crystal & system & functional & remark & screening function at r = 0.35 Å & screening function at r = 0.4 Å & screening function at r = 0.45 Å & screening function at r = 0.5 Å & screening function at r = 0.6 Å & screening function at r = 0.7 Å \\
\hline
isolated system of one neutral lithium atom and one neutral bromine atom & interaction energy as a fraction of the bare internuclear repulsion, lowest state identified & scalar-relativistic r2SCAN & not checked against measurements & 0.148 & 0.124 & 0.104 & 0.0868 & 0.0598 & 0.0423 \\